DFT results

| formula | symmetry | system | theory | mobility of electrons in the cell [cm²/(V s)] | mobility of holes in the cell [cm²/(V s)] |
|---|---|---|---|---|---|
| TeSe | P1 | - | AMSET (on r²SCAN's bands) | 588.3 | 195.2 |
| wurtzite cadmium(II) telluride | - | - | AMSET (on r²SCAN's bands) | 622.6 | 34.0 |
| Ag₂Ga₂Se₃S | No. 5 | - | AMSET (on r²SCAN's bands) | 469.2 | 42.3 |
| InGaSeS₂ | No. 36 | - | AMSET (on r²SCAN's bands) | 187.6 | 15.8 |
| Ba₃Si₂As₄ | No. 15 | - | AMSET (on r²SCAN's bands) | 35.7 | 4.2 |
| Sr₂CdAs₂ | No. 36 | - | AMSET (on r²SCAN's bands) | 241.2 | 54.9 |
| Mg₂Cd₃TeS₄ | No. 119 | - | AMSET (on r²SCAN's bands) | 191.0 | 23.4 |
| RbLiMgS2 | I-4m2 | - | AMSET (on r²SCAN's bands) | 27.0 | 2.3 |
| Ca₃UAs₄ | No. 139 | - | AMSET (on r²SCAN's bands) | 5.8 | 12.7 |
| As2TeSe2 | P21/c | light: 638, lifetime: 1, gap: HSE06, bands: semilocal | AMSET (on r²SCAN's bands) | 45.0 | 70.5 |
| LiPbCl₃ | No. 63 | light: lamp, lifetime: 1, gap: HSE06, bands: semilocal | AMSET (on r²SCAN's bands) | 4.1 | 1.1 |
| CaPbTe2 | R-3m | light: 638, lifetime: 1, gap: HSE06, bands: semilocal | AMSET (on r²SCAN's bands) | 100.8 | 74.6 |
| Bi₆TiO₈(PO₄)₂ | No. 5 | - | AMSET (on r²SCAN's bands) | 2.4 | 1.0 |
| Na₂GeS₃ | No. 14 | - | AMSET (on r²SCAN's bands) | 7.2 | 7.4 |
| LaSb₃Te₆ | No. 11 | - | AMSET (on r²SCAN's bands) | 61.1 | 18.4 |
| cubic dimagnesium germanide | - | - | AMSET (on r²SCAN's bands) | 320.7 | 132.9 |